Simulation summary

MgNi4In (F-43m) was studied in r2SCAN meta-GGA, where its bulk modulus equals 149 GPa.